First-principles data

a-GaZnO (Ga:Zn = 1:1), 90 O atoms, non-defective cell, melt-quench realization 5 / DFT (r2SCAN) (remark: not checked against measurements; a learned potential made the glass) / atom-to-atom spread (1σ) of the initial-state O 1s shift 0.36 eV / lowest O 1s binding energy relative to the mean over O atoms (initial state) -0.73 eV / maximum initial-state O 1s CLS (site BE minus the atoms' mean BE) 1.25 eV